Simulation summary

PBEsol (partly with r2SCAN force constants) + T-matrix gives substitutional Au on the Al site (Au_Al) in alpha-alumina (charge state +2) (remark: not checked against measurements; the defect's scattering is probably a little low; a charged defect's resonance can depend on the cell's size) a lowest resonant phonon-scattering frequency (sharp or broad, from the scattering phase shifts) of 4.3 THz. r2SCAN + T-matrix gives substitutional Fe on the C site (Fe_C) in 3C-silicon carbide [F-43m, no. 216] (neutral, Fe relaxed off-center, resembling a vacancy-interstitial pair) (remark: not checked against measurements) a lowest resonant phonon-scattering frequency (sharp or broad, from the scattering phase shifts) of 3.7 THz.